| compound | space group | functional | result |
|---|---|---|---|
| MgIr4Zn2Sn | P4/mmm | r²SCAN | electron occupation of the 5p subshell per tin atom 2.9; occupied Sn 5p band centre relative to EF -4.89 eV |
| Sm3Ni6Ga2 | Im-3m | r²SCAN | electron occupation of the 5d subshell per samarium atom 2.4; occupied Sm 5d band centre relative to EF -2.45 eV; electron occupation of the 3d subshell per nickel atom 8.9; occupied Ni 3d band centre relative to EF -2.00 eV; electron occupation of the 4s subshell per gallium atom 1.2; occupied Ga 4s band centre relative to EF -7.28 eV |
| rhombohedral Ni3PtGa4 | R3, #146 | r²SCAN | electron occupation of the 3d subshell per nickel atom 8.9; occupied Ni 3d band centre relative to EF -1.84 eV; electron occupation of the 5d subshell per platinum atom 8.9; occupied Pt 5d band centre relative to EF -4.10 eV; electron occupation of the 4s subshell per gallium atom 1.1; occupied Ga 4s band centre relative to EF -7.09 eV |
| monoclinic NaInAs2O7 | C2/c, #15 | r²SCAN | electron occupation of the 5s subshell per indium atom 0.5; barycentre of the filled part of the In 5s band referenced to the valence band edge Ev -5.36 eV; electron occupation of the 5p subshell per indium atom 0.7; barycentre of the filled part of the In 5p band referenced to the valence band edge Ev -3.67 eV; electron occupation of the 4s subshell per arsenic atom 0.5; barycentre of the filled part of the As 4s band referenced to the valence band edge Ev -8.33 eV |
| hexagonal Pd2HfGa | P6_3/mmc, #194 | r²SCAN | electron occupation of the 4p subshell per gallium atom 2.4; occupied Ga 4p band centre relative to EF -3.12 eV |
| orthorhombic ErScS3 | Pnma, #62 | r²SCAN | electron occupation of the 5d subshell per erbium atom 1.8; electron occupation of the 3d subshell per scandium atom 1.6; electron occupation of the 3p subshell per sulfur atom 4.8; barycentre of the filled part of the S 3p band referenced to the valence band edge Ev -2.29 eV |
| Pb2O(CO3) | P212121 | r²SCAN | electron occupation of the 6s subshell per lead atom 1.8; barycentre of the filled part of the Pb 6s band referenced to the valence band edge Ev -5.25 eV; electron occupation of the 6p subshell per lead atom 1.0; barycentre of the filled part of the Pb 6p band referenced to the valence band edge Ev -2.38 eV; electron occupation of the 2p subshell per carbon atom 1.4; barycentre of the filled part of the C 2p band referenced to the valence band edge Ev -6.23 eV |
| Cs2Co3ScF12 | P-1 | r2SCAN+U | electron occupation of the 2p subshell per fluorine atom 5.7; barycentre of the filled part of the F 2p band referenced to the valence band edge Ev -4.18 eV |
| monoclinic Ce2Cr2Si2C | C2/m, #12 | r²SCAN | electron occupation of the 5d subshell per cerium atom 2.3; electron occupation of the 4f subshell per cerium atom 1.1; occupied Ce 4f band centre relative to EF -0.46 eV; electron occupation of the 3d subshell per chromium atom 4.9; occupied Cr 3d band centre relative to EF -2.17 eV; electron occupation of the 3p subshell per silicon atom 2.9 |
| triclinic C13H16AgBrN2 | P-1, #2 | r2SCAN+rVV10 | electron occupation of the 4d subshell per silver atom 9.8; barycentre of the filled part of the Ag 4d band referenced to the valence band edge Ev -2.55 eV; electron occupation of the 2p subshell per carbon atom 2.9; barycentre of the filled part of the C 2p band referenced to the valence band edge Ev -5.13 eV; electron occupation of the 2p subshell per nitrogen atom 3.0; barycentre of the filled part of the N 2p band referenced to the valence band edge Ev -6.37 eV |
| VF3·3H2O | R3m | r2SCAN+U+rVV10 | electron occupation of the 3d subshell per vanadium atom 3.0; barycentre of the filled part of the V 3d band referenced to the valence band edge Ev -2.05 eV; electron occupation of the 2p subshell per oxygen atom 5.0; barycentre of the filled part of the O 2p band referenced to the valence band edge Ev -5.29 eV; electron occupation of the 1s subshell per hydrogen atom 0.3; barycentre of the filled part of the H 1s band referenced to the valence band edge Ev -8.41 eV |
| orthorhombic Zr2GaTe | Cmcm, #63 | r2SCAN+rVV10 | electron occupation of the 4d subshell per zirconium atom 3.1; occupied Zr 4d band centre relative to EF -2.01 eV; electron occupation of the 4s subshell per gallium atom 1.0; occupied Ga 4s band centre relative to EF -6.92 eV; electron occupation of the 4p subshell per gallium atom 2.4; occupied Ga 4p band centre relative to EF -2.66 eV |
| trigonal ordered MoTe0.5SeS0.5 | P3m1, #156 | r2SCAN+rVV10 | electron occupation of the 4d subshell per molybdenum atom 5.3; occupied Mo 4d band centre relative to EF -3.26 eV; electron occupation of the 5s subshell per tellurium atom 1.8; occupied Te 5s band centre relative to EF -11.49 eV; electron occupation of the 5p subshell per tellurium atom 4.0; occupied Te 5p band centre relative to EF -3.42 eV |
| triclinic C15H17N3O2 | P-1, #2 | r2SCAN+rVV10 | electron occupation of the 2p subshell per carbon atom 2.7; barycentre of the filled part of the C 2p band referenced to the valence band edge Ev -4.93 eV; electron occupation of the 1s subshell per hydrogen atom 0.7; barycentre of the filled part of the H 1s band referenced to the valence band edge Ev -5.19 eV; electron occupation of the 2p subshell per oxygen atom 4.7; barycentre of the filled part of the O 2p band referenced to the valence band edge Ev -3.51 eV |
| SmCoGe | Pnma | r²SCAN | electron occupation of the 5d subshell per samarium atom 2.4; occupied Sm 5d band centre relative to EF -2.32 eV; electron occupation of the 3d subshell per cobalt atom 7.8; occupied Co 3d band centre relative to EF -2.03 eV; electron occupation of the 4s subshell per germanium atom 1.4; occupied Ge 4s band centre relative to EF -8.89 eV |
| YHf2Pt2 | I4/mmm | r²SCAN | electron occupation of the 4d subshell per yttrium atom 1.9; occupied Y 4d band centre relative to EF -1.93 eV; electron occupation of the 5d subshell per hafnium atom 3.0; occupied Hf 5d band centre relative to EF -2.72 eV; electron occupation of the 5d subshell per platinum atom 8.8; occupied Pt 5d band centre relative to EF -4.41 eV |
| rhombohedral Li2Ba2UO6 | R-3m, #166 | r²SCAN | electron occupation of the 5p subshell per barium atom 5.9; barycentre of the filled part of the Ba 5p band referenced to the valence band edge Ev -11.15 eV; electron occupation of the 6d subshell per uranium atom 1.8; barycentre of the filled part of the U 6d band referenced to the valence band edge Ev -2.87 eV; electron occupation of the 5f subshell per uranium atom 2.5; barycentre of the filled part of the U 5f band referenced to the valence band edge Ev -1.65 eV |
| triclinic Tb6IrBr10 | P-1, #2 | r2SCAN+rVV10 | electron occupation of the 5d subshell per terbium atom 1.9; barycentre of the filled part of the Tb 5d band referenced to the valence band edge Ev -3.41 eV; electron occupation of the 5d subshell per iridium atom 7.8; barycentre of the filled part of the Ir 5d band referenced to the valence band edge Ev -3.15 eV; electron occupation of the 4p subshell per bromine atom 5.4; barycentre of the filled part of the Br 4p band referenced to the valence band edge Ev -5.18 eV |
| orthorhombic TaGaAl | Cmcm, #63 | r²SCAN | electron occupation of the 5d subshell per tantalum atom 4.2; occupied Ta 5d band centre relative to EF -2.36 eV; electron occupation of the 4s subshell per gallium atom 1.0; occupied Ga 4s band centre relative to EF -7.01 eV; electron occupation of the 4p subshell per gallium atom 2.2; occupied Ga 4p band centre relative to EF -3.81 eV |
| orthorhombic AuInS2 | Pnma, #62 | r2SCAN+rVV10 | electron occupation of the 5d subshell per gold atom 9.6; barycentre of the filled part of the Au 5d band referenced to the valence band edge Ev -2.80 eV; electron occupation of the 5s subshell per indium atom 1.0; barycentre of the filled part of the In 5s band referenced to the valence band edge Ev -6.20 eV; electron occupation of the 5p subshell per indium atom 1.5; electron occupation of the 3p subshell per sulfur atom 4.6 |
| orthorhombic CaCl2·2H2O | Pbcn, #60 | r2SCAN+rVV10 | electron occupation of the 2p subshell per oxygen atom 5.1; barycentre of the filled part of the O 2p band referenced to the valence band edge Ev -3.43 eV; electron occupation of the 1s subshell per hydrogen atom 0.4; barycentre of the filled part of the H 1s band referenced to the valence band edge Ev -6.36 eV; electron occupation of the 3p subshell per chlorine atom 5.7; barycentre of the filled part of the Cl 3p band referenced to the valence band edge Ev -0.82 eV |
| trigonal Cs3Ag2NpBr9 | P-3m1, #164 | r2SCAN+U | electron occupation of the 5p subshell per cesium atom 6.0; barycentre of the filled part of the Cs 5p band referenced to the valence band edge Ev -7.92 eV; electron occupation of the 4d subshell per silver atom 9.9; barycentre of the filled part of the Ag 4d band referenced to the valence band edge Ev -2.56 eV; electron occupation of the 6d subshell per neptunium atom 2.2; electron occupation of the 5f subshell per neptunium atom 3.9 |
| monoclinic Zr2W4Zn3C3 | C2/c, #15 | r²SCAN | electron occupation of the 2p subshell per carbon atom 3.2; occupied C 2p band centre relative to EF -5.53 eV |
| CsKCd2F6 | P4/mmm | r²SCAN | electron occupation of the 5p subshell per cesium atom 6.0; barycentre of the filled part of the Cs 5p band referenced to the valence band edge Ev -5.54 eV; electron occupation of the 3p subshell per potassium atom 6.0; barycentre of the filled part of the K 3p band referenced to the valence band edge Ev -11.03 eV; electron occupation of the 4d subshell per cadmium atom 9.9; barycentre of the filled part of the Cd 4d band referenced to the valence band edge Ev -5.24 eV |